| formula | space group | case | theory | tensile surface stress averaged over directions [N/m] |
|---|---|---|---|---|
| Tm3Al2 | P42/mnm | (101) surface, ending in Tm over Al | DFT-r2SCAN | 0.9 |
| tetragonal Pt3Ge(001) | #140 | terminated by half a layer of Pt over PtGe | DFT-r2SCAN | 0.4 |
| tetragonal Y5ScMg4(101) | #123 | terminated by 0.5 Mg (out of YMg) over YMg0.5 (out of YMg), YMg and YSc | DFT-r2SCAN | 1.2 |
| orthorhombic Ga3Al(021) | #65 | terminated by Ga3Al over Ga3Al | DFT-r2SCAN | 0.5 |
| L21 Ru2FeSn(100) | - | terminated by half a layer of Ru over FeSn | DFT-r2SCAN | 1.1 |
| tetragonal Pb3O4(100) | #135 | terminated by Pb (out of PbO2) over 2 O (out of PbO2) and Pb | DFT-r2SCAN | 0.0 |
| rhombohedral CaMg2Ni9(0001) | #166 | terminated by half a layer of Ni over Mg | DFT-r2SCAN | 1.2 |
| rhombohedral DyAu3Al7(0001) | #167 | terminated by half a layer of Dy over 3 Al | DFT-r2SCAN | 1.2 |